First-principles data

HSE06 run on diamond cubic Si [Fd-3m, cubic], Te_{Si}–Va_{Si}, charge +1, spin 1/2, about Cs symmetry, nucleus: Si with 4 Si at 2.35 to 2.36 Å, 5.91 Å from the atom with the most spin, mean of 2 alike (remark: the isotropic part lacks core polarization) finished: isotropic ²⁹Si hyperfine coupling a = -10.9 MHz, axial ²⁹Si hyperfine coupling b (A∥ = a + 2b) = -1.98 MHz
r2SCAN on HSE06 geometries run on beta-Si₃N₄, Hᵢ–Hᵢ, charge -1, spin 1/2, about Cs symmetry, nucleus: Si with 4 N at 1.71 to 1.74 Å, 5.58 Å from the atom with the most spin (remark: this charge is never the stable one; the isotropic part lacks core polarization) finished: isotropic ²⁹Si hyperfine coupling a = -13.0 MHz, axial ²⁹Si hyperfine coupling b (A∥ = a + 2b) = -0.65 MHz
HSE06 run on 4H-SiC [P63mc], As on Si's site next to a vacancy of Si, 4H polytype, charge -1, spin 1, on the quasi-cubic site of Si and the quasi-cubic site of Si, about C1 symmetry, nucleus: Si with 4 C at 1.83 to 1.90 Å, 4.92 Å from the atom with the most spin (remark: the isotropic part lacks core polarization) finished: isotropic ²⁹Si hyperfine coupling a = 16.9 MHz, axial ²⁹Si hyperfine coupling b (A∥ = a + 2b) = 0.21 MHz
PBEsol on HSE06 geometries run on α-quartz SiO₂ [P3₂21, trigonal], Ge_{Si}–Oᵢ, charge +1, spin 1/2, about C1 symmetry, nucleus: Si with 4 O at 1.61 to 1.64 Å, 3.22 Å from the atom with the most spin (remark: the isotropic part lacks core polarization) finished: isotropic ²⁹Si hyperfine coupling a = -0.36 MHz, axial ²⁹Si hyperfine coupling b (A∥ = a + 2b) = -0.37 MHz